Calculated properties

With transition-state theory with Eckart tunneling on PW6B95-D3(BJ)//ωB97X-D3(BJ), we obtain for the gas-phase protolysis WO(CH3O)F3 + CH3OH → WO(CH3O)2F2 + HF (remark: the same calculation in ωB97M-V missed its lab check on rates; overstated, as the saddle lies below the reactants) a common logarithm of the high-pressure limiting rate coefficient in cm³ molecule⁻¹ s⁻¹ at 100 °C of -15.1, a common logarithm of the high-pressure limiting rate coefficient in cm³ molecule⁻¹ s⁻¹ at 200 °C of -15.1, a common logarithm of the high-pressure limiting rate coefficient in cm³ molecule⁻¹ s⁻¹ at 300 °C of -15.1 and a common logarithm of the high-pressure limiting rate coefficient in cm³ molecule⁻¹ s⁻¹ at 400 °C of -15.0.

Calculations on the gas-phase protolysis SiH2ClNH2 + NH3 → SiH2(NH2)2 + HCl with transition-state theory with Eckart tunneling on ωB97M-V//ωB97X-D3(BJ) (remark: this method missed its lab check on rates) yield a common logarithm of the high-pressure limiting rate coefficient in cm³ molecule⁻¹ s⁻¹ at 100 °C of -19.1, a common logarithm of the high-pressure limiting rate coefficient in cm³ molecule⁻¹ s⁻¹ at 200 °C of -18.0, a common logarithm of the high-pressure limiting rate coefficient in cm³ molecule⁻¹ s⁻¹ at 300 °C of -17.2 and a common logarithm of the high-pressure limiting rate coefficient in cm³ molecule⁻¹ s⁻¹ at 400 °C of -16.6.

With transition-state theory with Eckart tunneling on r2SCAN-D4//ωB97X-D3(BJ), we obtain for the homogeneous gas reaction in which In(CH$_3$)$_3$ and SiF$_4$ swap ligands to yield In(CH$_3$)$_2$F and SiF$_3$CH$_3$ (remark: not checked against measurements) a common logarithm of the high-pressure limiting rate coefficient in cm³ molecule⁻¹ s⁻¹ at 100 °C of -22.4, a common logarithm of the high-pressure limiting rate coefficient in cm³ molecule⁻¹ s⁻¹ at 200 °C of -20.8, a common logarithm of the high-pressure limiting rate coefficient in cm³ molecule⁻¹ s⁻¹ at 300 °C of -19.7 and a common logarithm of the high-pressure limiting rate coefficient in cm³ molecule⁻¹ s⁻¹ at 400 °C of -18.9.

With transition-state theory with Eckart tunneling on r2SCAN-D4//ωB97X-D3(BJ), we obtain for MoO(CH$_3$O)$_3$Cl + CH$_3$OH → MoO(CH$_3$O)$_4$ + HCl (gas-phase protonolysis) (remark: the same calculation in ωB97M-V missed its lab check on rates) a common logarithm of the high-pressure limiting rate coefficient in cm³ molecule⁻¹ s⁻¹ at 100 °C of -14.6, a common logarithm of the high-pressure limiting rate coefficient in cm³ molecule⁻¹ s⁻¹ at 200 °C of -14.5, a common logarithm of the high-pressure limiting rate coefficient in cm³ molecule⁻¹ s⁻¹ at 300 °C of -14.6 and a common logarithm of the high-pressure limiting rate coefficient in cm³ molecule⁻¹ s⁻¹ at 400 °C of -14.6.

Calculations on the homogeneous gas reaction in which VOCl$_3$ and SiH$_2$Cl$_2$ swap ligands to yield VH(O)Cl$_2$ and SiHCl$_3$ with transition-state theory with Eckart tunneling on ωB97M-V//ωB97X-D3(BJ) (remark: not checked against measurements) yield a common logarithm of the high-pressure limiting rate coefficient in cm³ molecule⁻¹ s⁻¹ at 100 °C of -29.2, a common logarithm of the high-pressure limiting rate coefficient in cm³ molecule⁻¹ s⁻¹ at 200 °C of -26.3, a common logarithm of the high-pressure limiting rate coefficient in cm³ molecule⁻¹ s⁻¹ at 300 °C of -24.3 and a common logarithm of the high-pressure limiting rate coefficient in cm³ molecule⁻¹ s⁻¹ at 400 °C of -22.9.

With transition-state theory with Eckart tunneling on PW6B95-D3(BJ)//ωB97X-D3(BJ), we obtain for the gas-phase ligand exchange Ta((CH3)3CN)(N(CH3)2)3 + BH3 → TaH((CH3)3CN)(N(CH3)2)2 + BH2N(CH3)2 (remark: not checked against measurements; in ωB97M-V at 300 °C it's limited by collisions, so only an upper bound; overstated, as the saddle lies below the reactants) a common logarithm of the high-pressure limiting rate coefficient in cm³ molecule⁻¹ s⁻¹ at 100 °C of -9.2, a common logarithm of the high-pressure limiting rate coefficient in cm³ molecule⁻¹ s⁻¹ at 200 °C of -9.2, a common logarithm of the high-pressure limiting rate coefficient in cm³ molecule⁻¹ s⁻¹ at 300 °C of -9.1 and a common logarithm of the high-pressure limiting rate coefficient in cm³ molecule⁻¹ s⁻¹ at 400 °C of -9.1.

Calculations on the gas-phase ligand exchange Si(CH2CH3)2(CH3)2 + Zn(C2H5)2 → Si(CH2CH3)3(CH3) + Zn(C2H5)(CH3) with transition-state theory with Eckart tunneling on ωB97M-V//ωB97X-D3(BJ) (remark: not checked against measurements) yield a common logarithm of the high-pressure limiting rate coefficient in cm³ molecule⁻¹ s⁻¹ at 100 °C of -47.0, a common logarithm of the high-pressure limiting rate coefficient in cm³ molecule⁻¹ s⁻¹ at 200 °C of -40.6, a common logarithm of the high-pressure limiting rate coefficient in cm³ molecule⁻¹ s⁻¹ at 300 °C of -36.4 and a common logarithm of the high-pressure limiting rate coefficient in cm³ molecule⁻¹ s⁻¹ at 400 °C of -33.4.

With transition-state theory with Eckart tunneling on r2SCAN-D4//ωB97X-D3(BJ), we obtain for the gas-phase abstraction Ni(Me-amd)2 + OH → Ni(CH3NC(CH2)NCH3)(Me-amd) + H2O (Me-amd: N,N'-dimethylacetamidinate) (remark: not checked against measurements; overstated, as the saddle lies below the reactants) a common logarithm of the high-pressure limiting rate coefficient in cm³ molecule⁻¹ s⁻¹ at 100 °C of -9.3, a common logarithm of the high-pressure limiting rate coefficient in cm³ molecule⁻¹ s⁻¹ at 200 °C of -9.2, a common logarithm of the high-pressure limiting rate coefficient in cm³ molecule⁻¹ s⁻¹ at 300 °C of -9.2 and a common logarithm of the high-pressure limiting rate coefficient in cm³ molecule⁻¹ s⁻¹ at 400 °C of -9.1.

Calculations on the gas-phase reaction of Si(CH$_3$)$_3$(N(CH$_3$)$_2$) with PH$_3$ giving CH$_3$Si(CH$_3$)$_2$PH$_2$ and HN(CH$_3$)$_2$ with transition-state theory with Eckart tunneling on PW6B95-D3(BJ)//ωB97X-D3(BJ) (remark: the same calculation in ωB97M-V missed its lab check on rates) yield a common logarithm of the high-pressure limiting rate coefficient in cm³ molecule⁻¹ s⁻¹ at 100 °C of -34.5, a common logarithm of the high-pressure limiting rate coefficient in cm³ molecule⁻¹ s⁻¹ at 200 °C of -30.1, a common logarithm of the high-pressure limiting rate coefficient in cm³ molecule⁻¹ s⁻¹ at 300 °C of -27.3 and a common logarithm of the high-pressure limiting rate coefficient in cm³ molecule⁻¹ s⁻¹ at 400 °C of -25.3.

With transition-state theory with Eckart tunneling on ωB97M-V//ωB97X-D3(BJ), we obtain for the gas-phase addition pathway from MoO$_2$Br$_2$ + HF to MoO(OH)Br$_2$F (remark: not checked against measurements; may be far slower at low pressure) a common logarithm of the high-pressure limiting rate coefficient in cm³ molecule⁻¹ s⁻¹ at 100 °C of -21.6, a common logarithm of the high-pressure limiting rate coefficient in cm³ molecule⁻¹ s⁻¹ at 200 °C of -19.9, a common logarithm of the high-pressure limiting rate coefficient in cm³ molecule⁻¹ s⁻¹ at 300 °C of -18.8 and a common logarithm of the high-pressure limiting rate coefficient in cm³ molecule⁻¹ s⁻¹ at 400 °C of -17.9.

With transition-state theory with Eckart tunneling on PW6B95-D3(BJ)//ωB97X-D3(BJ), we obtain for the vapor-phase abstraction reaction of (ethylcyclopentadienyl)dicarbonylrhodium with OH to Rh(cyclo[C(CH$_2$CH$_2$)CHCHCHCH])(CO)$_2$ + H$_2$O (remark: not checked against measurements) a common logarithm of the high-pressure limiting rate coefficient in cm³ molecule⁻¹ s⁻¹ at 100 °C of -12.1, a common logarithm of the high-pressure limiting rate coefficient in cm³ molecule⁻¹ s⁻¹ at 200 °C of -12.4, a common logarithm of the high-pressure limiting rate coefficient in cm³ molecule⁻¹ s⁻¹ at 300 °C of -12.6 and a common logarithm of the high-pressure limiting rate coefficient in cm³ molecule⁻¹ s⁻¹ at 400 °C of -12.6.

With transition-state theory with Eckart tunneling on r2SCAN-D4//ωB97X-D3(BJ), we obtain for the gas-phase abstraction Ta((CH3)3CN)(N(CH3)2)3 + CH3 → Ta((CH3)3CN)(CH3NCH2)(N(CH3)2)2 + CH4 (remark: not checked against measurements) a common logarithm of the high-pressure limiting rate coefficient in cm³ molecule⁻¹ s⁻¹ at 100 °C of -15.0, a common logarithm of the high-pressure limiting rate coefficient in cm³ molecule⁻¹ s⁻¹ at 200 °C of -14.6, a common logarithm of the high-pressure limiting rate coefficient in cm³ molecule⁻¹ s⁻¹ at 300 °C of -14.3 and a common logarithm of the high-pressure limiting rate coefficient in cm³ molecule⁻¹ s⁻¹ at 400 °C of -14.1.

With transition-state theory with Eckart tunneling on PBE0-D3(BJ)//ωB97X-D3(BJ), we obtain for Nb(CH$_3$O)F$_4$ + CH$_3$OH → Nb(CH$_3$O)$_2$F$_3$ + HF (gas-phase protonolysis) (remark: the same calculation in ωB97M-V missed its lab check on rates; overstated, as the saddle lies below the reactants) a common logarithm of the high-pressure limiting rate coefficient in cm³ molecule⁻¹ s⁻¹ at 100 °C of -14.8, a common logarithm of the high-pressure limiting rate coefficient in cm³ molecule⁻¹ s⁻¹ at 200 °C of -14.8, a common logarithm of the high-pressure limiting rate coefficient in cm³ molecule⁻¹ s⁻¹ at 300 °C of -14.8 and a common logarithm of the high-pressure limiting rate coefficient in cm³ molecule⁻¹ s⁻¹ at 400 °C of -14.7.

Calculations on the gas-phase ligand exchange Ru(acac)2(CO)2 + SiH2I2 → Ru(acac)I(CO)2 + SiH2IOC(CH3)(CHC(CH3)(O)) (acac: acetylacetonate) with transition-state theory with Eckart tunneling on PBE0-D3(BJ)//ωB97X-D3(BJ) (ωB97X-V for some structures) (remark: not checked against measurements) yield a common logarithm of the high-pressure limiting rate coefficient in cm³ molecule⁻¹ s⁻¹ at 100 °C of -24.7, a common logarithm of the high-pressure limiting rate coefficient in cm³ molecule⁻¹ s⁻¹ at 200 °C of -22.9, a common logarithm of the high-pressure limiting rate coefficient in cm³ molecule⁻¹ s⁻¹ at 300 °C of -21.7 and a common logarithm of the high-pressure limiting rate coefficient in cm³ molecule⁻¹ s⁻¹ at 400 °C of -20.9.

Calculations on the gas-phase reaction Rh(C2H4)2Cp + HBr = Rh(C$_2$H$_4$)$_2$Br + CpH with transition-state theory with Eckart tunneling on ωB97M-V//ωB97X-D3(BJ) (remark: this method missed its lab check on rates) yield a common logarithm of the high-pressure limiting rate coefficient in cm³ molecule⁻¹ s⁻¹ at 100 °C of -25.7, a common logarithm of the high-pressure limiting rate coefficient in cm³ molecule⁻¹ s⁻¹ at 200 °C of -23.2, a common logarithm of the high-pressure limiting rate coefficient in cm³ molecule⁻¹ s⁻¹ at 300 °C of -21.5 and a common logarithm of the high-pressure limiting rate coefficient in cm³ molecule⁻¹ s⁻¹ at 400 °C of -20.4.

Calculations on the gas-phase ligand-exchange reaction Hf(N(CH$_3$)$_2$)4 + BCl$_3$ → Hf(N(CH$_3$)$_2$)3Cl + BCl$_2$N(CH$_3$)$_2$ with transition-state theory with Eckart tunneling on ωB97M-V//ωB97X-D3(BJ) (remark: not checked against measurements; in ωB97M-V at 300 °C it's limited by collisions, so only an upper bound; overstated, as the saddle lies below the reactants) yield a common logarithm of the high-pressure limiting rate coefficient in cm³ molecule⁻¹ s⁻¹ at 100 °C of -9.6, a common logarithm of the high-pressure limiting rate coefficient in cm³ molecule⁻¹ s⁻¹ at 200 °C of -9.6, a common logarithm of the high-pressure limiting rate coefficient in cm³ molecule⁻¹ s⁻¹ at 300 °C of -9.5 and a common logarithm of the high-pressure limiting rate coefficient in cm³ molecule⁻¹ s⁻¹ at 400 °C of -9.5.

With transition-state theory with Eckart tunneling on CCSD(T)//ωB97X-D3(BJ), we obtain for the homogeneous gas reaction in which GaH(C$_2$H$_5$)$_2$ and SiH$_4$ swap ligands to yield GaH$_2$(C$_2$H$_5$) and SiH$_3$CH$_2$CH$_3$ (remark: not checked against measurements; its basis overbinds saddles with such heavy atoms, so the barrier is probably too low) a common logarithm of the high-pressure limiting rate coefficient in cm³ molecule⁻¹ s⁻¹ at 100 °C of -30.3, a common logarithm of the high-pressure limiting rate coefficient in cm³ molecule⁻¹ s⁻¹ at 200 °C of -26.9, a common logarithm of the high-pressure limiting rate coefficient in cm³ molecule⁻¹ s⁻¹ at 300 °C of -24.6 and a common logarithm of the high-pressure limiting rate coefficient in cm³ molecule⁻¹ s⁻¹ at 400 °C of -23.0.

Calculations on SiHCl$_3$ + PH$_3$ → PH$_2$SiCl$_3$ + H$_2$ (gas-phase protonolysis) with transition-state theory with Eckart tunneling on PBE0-D3(BJ)//ωB97X-D3(BJ) (remark: the same calculation in ωB97M-V missed its lab check on rates) yield a common logarithm of the high-pressure limiting rate coefficient in cm³ molecule⁻¹ s⁻¹ at 100 °C of -41.5, a common logarithm of the high-pressure limiting rate coefficient in cm³ molecule⁻¹ s⁻¹ at 200 °C of -35.8, a common logarithm of the high-pressure limiting rate coefficient in cm³ molecule⁻¹ s⁻¹ at 300 °C of -32.0 and a common logarithm of the high-pressure limiting rate coefficient in cm³ molecule⁻¹ s⁻¹ at 400 °C of -29.2.

Calculations on the gas-phase protolysis SiH2(N(CH3)2)(NH2) + NH3 → SiH(N(CH3)2)(NH2)2 + H2 with transition-state theory with Eckart tunneling on r2SCAN-D4//ωB97X-D3(BJ) (remark: the same calculation in ωB97M-V missed its lab check on rates) yield a common logarithm of the high-pressure limiting rate coefficient in cm³ molecule⁻¹ s⁻¹ at 100 °C of -30.6, a common logarithm of the high-pressure limiting rate coefficient in cm³ molecule⁻¹ s⁻¹ at 200 °C of -27.3, a common logarithm of the high-pressure limiting rate coefficient in cm³ molecule⁻¹ s⁻¹ at 300 °C of -25.1 and a common logarithm of the high-pressure limiting rate coefficient in cm³ molecule⁻¹ s⁻¹ at 400 °C of -23.5.

With transition-state theory with Eckart tunneling on PBE0-D3(BJ)//ωB97X-D3(BJ), we obtain for the gas-phase formation of WO(OH)₄ and HF from WO(OH)₃F and H₂O by protonolysis (remark: the same calculation in ωB97M-V missed its lab check on rates) a common logarithm of the high-pressure limiting rate coefficient in cm³ molecule⁻¹ s⁻¹ at 100 °C of -16.1, a common logarithm of the high-pressure limiting rate coefficient in cm³ molecule⁻¹ s⁻¹ at 200 °C of -15.5, a common logarithm of the high-pressure limiting rate coefficient in cm³ molecule⁻¹ s⁻¹ at 300 °C of -15.2 and a common logarithm of the high-pressure limiting rate coefficient in cm³ molecule⁻¹ s⁻¹ at 400 °C of -14.9.

Calculations on gas-phase PH₃ activation by RhCl₃ through oxidative addition to yield RhH(PH₂)Cl₃ with transition-state theory with Eckart tunneling on PW6B95-D3(BJ)//ωB97X-D3(BJ) (remark: the same calculation in ωB97M-V missed its lab check on rates; a ground state's spin is unsure; spin-contaminated; a lower saddle may exist; overstated, as the saddle lies below the reactants; may be far slower at low pressure; the pair may be trapped as a complex) yield a common logarithm of the high-pressure limiting rate coefficient in cm³ molecule⁻¹ s⁻¹ at 100 °C of -10.4, a common logarithm of the high-pressure limiting rate coefficient in cm³ molecule⁻¹ s⁻¹ at 200 °C of -11.0, a common logarithm of the high-pressure limiting rate coefficient in cm³ molecule⁻¹ s⁻¹ at 300 °C of -11.4 and a common logarithm of the high-pressure limiting rate coefficient in cm³ molecule⁻¹ s⁻¹ at 400 °C of -11.6.

Calculations on the gas-phase Rh(C$_2$H$_4$)$_2$(acac) + HBr oxidative addition yielding RhH(C$_2$H$_4$)$_2$(acac)Br (acac: acetylacetonate) with transition-state theory with Eckart tunneling on PBE0-D3(BJ)//ωB97X-D3(BJ) (remark: the same calculation in ωB97M-V missed its lab check on rates; part of the path wasn't followed, so the barrier may be higher; may be far slower at low pressure) yield a common logarithm of the high-pressure limiting rate coefficient in cm³ molecule⁻¹ s⁻¹ at 100 °C of -17.3, a common logarithm of the high-pressure limiting rate coefficient in cm³ molecule⁻¹ s⁻¹ at 200 °C of -16.4, a common logarithm of the high-pressure limiting rate coefficient in cm³ molecule⁻¹ s⁻¹ at 300 °C of -15.9 and a common logarithm of the high-pressure limiting rate coefficient in cm³ molecule⁻¹ s⁻¹ at 400 °C of -15.4.

With transition-state theory with Eckart tunneling on PW6B95-D3(BJ)//ωB97X-D3(BJ), we obtain for the gas-phase protolysis MoCl3I + HI → MoCl2I2 + HCl (remark: the same calculation in ωB97M-V missed its lab check on rates; part of the path wasn't followed, so the barrier may be higher) a common logarithm of the high-pressure limiting rate coefficient in cm³ molecule⁻¹ s⁻¹ at 100 °C of -20.0, a common logarithm of the high-pressure limiting rate coefficient in cm³ molecule⁻¹ s⁻¹ at 200 °C of -18.6, a common logarithm of the high-pressure limiting rate coefficient in cm³ molecule⁻¹ s⁻¹ at 300 °C of -17.7 and a common logarithm of the high-pressure limiting rate coefficient in cm³ molecule⁻¹ s⁻¹ at 400 °C of -17.0.

Calculations on the gas-phase protolysis Mo(CH2CHCH2)Cp(CO)2 + (CH3)2NNH2 → Mo(CH3N(CH3)NH)Cp(CO)2 + CH3CHCH2 with transition-state theory with Eckart tunneling on ωB97M-V//ωB97X-D3(BJ) (remark: this method missed its lab check on rates) yield a common logarithm of the high-pressure limiting rate coefficient in cm³ molecule⁻¹ s⁻¹ at 100 °C of -32.0, a common logarithm of the high-pressure limiting rate coefficient in cm³ molecule⁻¹ s⁻¹ at 200 °C of -28.6, a common logarithm of the high-pressure limiting rate coefficient in cm³ molecule⁻¹ s⁻¹ at 300 °C of -26.3 and a common logarithm of the high-pressure limiting rate coefficient in cm³ molecule⁻¹ s⁻¹ at 400 °C of -24.7.

Calculations on the abstraction reaction Ni(TMEDA)Cl$_2$ + Cl -> Ni(CH$_3$N(CH$_3$)CH$_2$CHN(CH$_3$)CH$_3$)Cl$_2$ + HCl (gas phase) (tmeda: tetramethylethylenediamine) with transition-state theory with Eckart tunneling on ωB97M-V//ωB97X-D3(BJ) (remark: not checked against measurements; spin-contaminated; part of the path wasn't followed, so the barrier may be higher; overstated, as the saddle lies below the reactants) yield a common logarithm of the high-pressure limiting rate coefficient in cm³ molecule⁻¹ s⁻¹ at 100 °C of -9.4, a common logarithm of the high-pressure limiting rate coefficient in cm³ molecule⁻¹ s⁻¹ at 200 °C of -9.5, a common logarithm of the high-pressure limiting rate coefficient in cm³ molecule⁻¹ s⁻¹ at 300 °C of -9.8 and a common logarithm of the high-pressure limiting rate coefficient in cm³ molecule⁻¹ s⁻¹ at 400 °C of -10.0.

Calculations on the gas-phase protolysis Pt(MeCp)(CH3)3 + CH3CH2OH → Pt(CH3CH2O)(MeCp)(CH3)2 + CH4 with transition-state theory with Eckart tunneling on r2SCAN-D4//ωB97X-D3(BJ) (remark: the same calculation in ωB97M-V missed its lab check on rates) yield a common logarithm of the high-pressure limiting rate coefficient in cm³ molecule⁻¹ s⁻¹ at 100 °C of -34.7, a common logarithm of the high-pressure limiting rate coefficient in cm³ molecule⁻¹ s⁻¹ at 200 °C of -30.7, a common logarithm of the high-pressure limiting rate coefficient in cm³ molecule⁻¹ s⁻¹ at 300 °C of -28.0 and a common logarithm of the high-pressure limiting rate coefficient in cm³ molecule⁻¹ s⁻¹ at 400 °C of -26.0.

With transition-state theory with Eckart tunneling on CCSD(T)//ωB97X-D3(BJ), we obtain for the gas-phase ligand exchange PtH2(CH3)Cp + AlH3 → PtH3Cp + AlH2(CH3) (remark: not checked against measurements; one step's saddle wasn't found in DFT; its basis overbinds saddles with such heavy atoms, so the barrier is probably too low) a common logarithm of the high-pressure limiting rate coefficient in cm³ molecule⁻¹ s⁻¹ at 100 °C of -19.5, a common logarithm of the high-pressure limiting rate coefficient in cm³ molecule⁻¹ s⁻¹ at 200 °C of -18.2, a common logarithm of the high-pressure limiting rate coefficient in cm³ molecule⁻¹ s⁻¹ at 300 °C of -17.3 and a common logarithm of the high-pressure limiting rate coefficient in cm³ molecule⁻¹ s⁻¹ at 400 °C of -16.7.

With transition-state theory with Eckart tunneling on ωB97M-V//ωB97X-D3(BJ), we obtain for the gas-phase formation of IrHCl₂ and SiCl(CH₃)₃ from IrCl₃ and SiH(CH₃)₃ via ligand exchange (remark: not checked against measurements; in ωB97M-V at 300 °C it's limited by collisions, so only an upper bound; overstated, as the saddle lies below the reactants; strong spin-orbit coupling is left out) a common logarithm of the high-pressure limiting rate coefficient in cm³ molecule⁻¹ s⁻¹ at 100 °C of -9.5, a common logarithm of the high-pressure limiting rate coefficient in cm³ molecule⁻¹ s⁻¹ at 200 °C of -9.5, a common logarithm of the high-pressure limiting rate coefficient in cm³ molecule⁻¹ s⁻¹ at 300 °C of -9.5 and a common logarithm of the high-pressure limiting rate coefficient in cm³ molecule⁻¹ s⁻¹ at 400 °C of -9.4.

Calculations on the gas-phase protolysis WOFI3 + HI → WOI4 + HF with transition-state theory with Eckart tunneling on CCSD(T)//ωB97X-D3(BJ) (remark: the same calculation in ωB97M-V missed its lab check on rates; its basis overbinds saddles with such heavy atoms, so the barrier is probably too low) yield a common logarithm of the high-pressure limiting rate coefficient in cm³ molecule⁻¹ s⁻¹ at 100 °C of -20.2, a common logarithm of the high-pressure limiting rate coefficient in cm³ molecule⁻¹ s⁻¹ at 200 °C of -19.0, a common logarithm of the high-pressure limiting rate coefficient in cm³ molecule⁻¹ s⁻¹ at 300 °C of -18.2 and a common logarithm of the high-pressure limiting rate coefficient in cm³ molecule⁻¹ s⁻¹ at 400 °C of -17.5.

With transition-state theory with Eckart tunneling on ωB97M-V//ωB97X-D3(BJ), we obtain for the vapor-phase conversion of AlH(CH$_3$)$_2$ to Al(CH$_3$CH(CH$_3$)O)(CH$_3$)$_2$ by protonolysis with CH$_3$CH(CH$_3$)OH (byproduct H$_2$) (remark: this method missed its lab check on rates; overstated, as the saddle lies below the reactants) a common logarithm of the high-pressure limiting rate coefficient in cm³ molecule⁻¹ s⁻¹ at 100 °C of -10.8, a common logarithm of the high-pressure limiting rate coefficient in cm³ molecule⁻¹ s⁻¹ at 200 °C of -11.7, a common logarithm of the high-pressure limiting rate coefficient in cm³ molecule⁻¹ s⁻¹ at 300 °C of -12.3 and a common logarithm of the high-pressure limiting rate coefficient in cm³ molecule⁻¹ s⁻¹ at 400 °C of -12.7.

Calculations on the gas-phase ligand exchange SiF3CH3 + Al(CH3)3 → SiF2(CH3)2 + Al(CH3)2F with transition-state theory with Eckart tunneling on CCSD(T)//ωB97X-D3(BJ) (remark: not checked against measurements) yield a common logarithm of the high-pressure limiting rate coefficient in cm³ molecule⁻¹ s⁻¹ at 100 °C of -24.0, a common logarithm of the high-pressure limiting rate coefficient in cm³ molecule⁻¹ s⁻¹ at 200 °C of -22.2, a common logarithm of the high-pressure limiting rate coefficient in cm³ molecule⁻¹ s⁻¹ at 300 °C of -20.9 and a common logarithm of the high-pressure limiting rate coefficient in cm³ molecule⁻¹ s⁻¹ at 400 °C of -20.0.

Calculations on the bimolecular gas-phase insertion step GeH₂ + AlCl₃ → Al(GeH₂Cl)Cl₂ with transition-state theory with Eckart tunneling on CCSD(T)//ωB97X-D3(BJ) (remark: the same calculation in ωB97M-V missed its lab check on rates; in ωB97M-V at 300 °C it's limited by collisions, so only an upper bound; overstated, as the saddle lies below the reactants; may be far slower at low pressure; its basis overbinds saddles with such heavy atoms, so the barrier is probably too low) yield a common logarithm of the high-pressure limiting rate coefficient in cm³ molecule⁻¹ s⁻¹ at 100 °C of -9.5, a common logarithm of the high-pressure limiting rate coefficient in cm³ molecule⁻¹ s⁻¹ at 200 °C of -9.4, a common logarithm of the high-pressure limiting rate coefficient in cm³ molecule⁻¹ s⁻¹ at 300 °C of -9.4 and a common logarithm of the high-pressure limiting rate coefficient in cm³ molecule⁻¹ s⁻¹ at 400 °C of -9.4.